DFT results

When W6RhPt (space group P4/mmm) is calculated with r2SCAN meta-GGA, the lattice constant a is 3.960 Å, the lattice constant c is 7.929 Å, the density is 18.71 g/cm³ and the mean distance to the nearest neighbour is 2.795 Å.

When orthorhombic SnGeO4 (space group No. 31) (biaxial ε∥ = -1.6%, (001) plane) is calculated with DFT (PBE), the lattice constant a is 3.043 Å, the lattice constant b is 9.190 Å, the lattice constant c is 4.723 Å, the density is 6.419 g/cm³, the mean distance to the nearest neighbour is 1.958 Å and the shortest distance from Sn to its first shell of neighbours is 2.032 Å.

We ran DFT (PBEsol) on rhombohedral MgCdSn2O6 (space group No. 146) (10 GPa) and found that its lattice constant a is 5.324 Å, its lattice constant c is 13.93 Å, its density is 6.851 g/cm³ and its mean distance to the nearest neighbour is 2.035 Å.

We ran PBE+U on tetragonal CaTb2FeO5 (space group No. 140) and found that its lattice constant a is 6.488 Å and its lattice constant c is 11.42 Å.

When monoclinic Pt4GeSi3 (space group No. 6) (16 GPa) is calculated with DFT (PBE), the lattice constant a is 5.554 Å, the lattice constant b is 3.561 Å, the lattice constant c is 5.889 Å, the density is 13.36 g/cm³, the mean distance to the nearest neighbour is 2.419 Å and the mean distance from the Pt site to its 10 nearest neighbours is 2.645 Å.

We ran DFT (PBEsol) on tetragonal Hf3ZrO8 (space group No. 111) and found that its lattice constant a is 5.036 Å, its lattice constant c is 5.142 Å, its density is 9.610 g/cm³, its mean distance to the nearest neighbour is 2.057 Å, its shortest distance from Zr to its first shell of neighbours is 2.083 Å and its longest distance from Zr to its first shell of neighbours is 2.083 Å.

When SiGeN2F2 (space group Cmmm) is calculated with PBE+D3(BJ), the lattice constant a is 5.856 Å, the lattice constant b is 7.400 Å, the lattice constant c is 2.834 Å, the density is 4.509 g/cm³, the mean distance to the nearest neighbour is 1.875 Å and the longest distance from N to its first shell of neighbours is 1.813 Å.

When SrSnHf2O6 (space group P4/mmm) (at 4 GPa) is calculated with DFT (PBEsol), the lattice constant a is 4.062 Å, the lattice constant c is 8.130 Å, the density is 8.162 g/cm³, the mean distance to the nearest neighbour is 2.196 Å and the mean distance from the Hf site to its 6 nearest neighbours is 2.032 Å.